DFT results

reaction Ti(CH3)2Cp2(g) + SiCl4(g) → TiSi(s) + 6 C2H2(g) + 4 HCl(g)
functional: ωB97M(2) with measured sublimation enthalpies and rev-vdW-DF2's formation energy of the solid
remark: the same calculation in ωB97M-V missed its lab check
reaction enthalpy at 298 K: 15.43 eV